Simulation summary

DFT-r2SCAN run on BaLa2Pt in No. 166 finished: volume = 41.9 Å³ per atom
DFT-r2SCAN run on YRu in No. 221 finished: density of states within about 0.2 eV of the Fermi level = 0.676 states/eV per atom, mean Fermi velocity = 6.902 10⁵ m/s, shear modulus (Hill average) = 50.44 GPa, Young's modulus (Hill average) = 132.5 GPa, elastic constant C11 = 219.2 GPa, elastic constant C12 = 67.94 GPa
DFT-PBEsol run on Ca2GeS4 in No. 11, [001] axis strained uniaxially by +1.2% finished: volume = 22.3 Å³ per atom
DFT-PBEsol run on Cs3RbK2As2 in P3m1 finished: energy of formation = -0.31 eV per atom
OFR2 run on TaWRhNi5 in No. 38 finished: density of states within about 0.2 eV of the Fermi level = 0.670 states/eV per atom
SCAN+rVV10 run on Ti5In4 in No. 139 (remark: doubtful: it includes the strain energy of another functional's geometry) finished: energy of formation = -0.23 eV per atom
DFT-PBEsol run on LaAgGa2Al in No. 119 finished: volume = 19.9 Å³ per atom
TM run on CsPtO6I in P312 finished: mean electron mass = 1.62 electron masses
DFT-r2SCAN run on TiTa4Cr5 in P4/mmm finished: density of states within about 0.2 eV of the Fermi level = 1.249 states/eV per atom
DFT-r2SCAN run on Y3Pd2In3 in No. 189, -2.4% (0001) biaxial strain finished: volume = 23.0 Å³ per atom
DFT-HSE06 run on BaCa5O6 in No. 12, +3% (001) biaxial strain finished: computed band gap = 4.81 eV
PET-OMat-S (machine-learned potential) run on TaMoSi in Pnma (remark: without LO-TO splitting) finished: top optical phonon = 451 cm⁻¹
DFT-r2SCAN run on FePt2Ni in No. 139 finished: volume = 13.5 Å³ per atom
BLYP run on Li2MgGeS4 in No. 82 finished: volume = 22.2 Å³ per atom
TPSS run on NiAs-type magnesium telluride finished: mean electron mass = 0.29 electron masses
PET-MAD-S 1.6 (machine-learned potential) run on Mg5Pt3 in No. 65 finished: energy of formation = -0.74 eV per atom
DFT-PBEsol run on Mg5MnPt6 in No. 71 (remark: not the ground state) finished: lowest optical phonon at the zone centre (negative if imaginary) = 82.18 cm⁻¹
DFT-PBEsol run on Pd2Au2Al in I4/mmm finished: volume = 15.3 Å³ per atom
DFT-r2SCAN run on SrMg2Pd in No. 63, constrained to the SrMg2Cu lattice finished: mean distance to the nearest neighbour = 2.864 Å, mean distance from the Pd site to its 9 nearest neighbours = 2.937 Å
r2SCAN+rVV10 run on Ga4BN4As in R3m, at 2 GPa finished: density of states within about 0.2 eV of the Fermi level = 0.112 states/eV per atom
r2SCAN+rVV10 run on Y3CoTe in P21/m, +3% shear strain between [010] and [100] finished: density of states within about 0.2 eV of the Fermi level = 0.639 states/eV per atom
DFT (LDA) run on Ir5NiGe4 in No. 6 (remark: doubtful: it includes the strain energy of another functional's geometry) finished: energy of formation = -0.06 eV per atom
DFT-HSE06 run on BaLa2O4 in No. 63 finished: computed band gap = 3.86 eV
rSCAN run on MnCu4Zn5 in P4/mmm finished: density of states within about 0.2 eV of the Fermi level = 0.345 states/eV per atom, spin polarisation near the Fermi level = -13.55 %, largest spin moment on one atom = 3.340 μB
DFT-PBEsol run on Fe3NiSi4 in No. 146, under an applied pressure of 5 GPa finished: change in volume = -2.052 %
DFT-PBEsol run on KNaTa2O6 in Amm2, +1.5% biaxial strain in the (100) plane finished: lattice constant a = 7.883 Å, lattice constant b = 5.698 Å, lattice constant c = 5.698 Å, density = 6.746 g/cm³, shortest distance from K to its first shell of neighbours = 2.770 Å, longest distance from K to its first shell of neighbours = 2.928 Å
DFT-PBEsol run on PbMnMgF6 in P312 finished: energy of formation = -2.72 eV per atom
DFT-PBEsol run on Li2SnGeSe4 in No. 121 finished: hole mass (harmonic mean over directions) = 0.472 m_e
DFT-HSE06 run on Nb7Ni in No. 166, [11-20] axis strained uniaxially by +0.5% finished: volume = 17.0 Å³ per atom
DFT-PBEsol run on Ir3Cd7 in No. 229 finished: density of states within about 0.4 eV of the Fermi level = 0.501 states/eV per atom
evGW0@r2SCAN run on CuGaCl4 in I-4 finished: computed band gap = 4.23 eV
PET-OMat-S (machine-learned potential) run on ZrRhCuIn in No. 216 finished: lowest optical phonon at the zone centre (negative if imaginary) = 89.63 cm⁻¹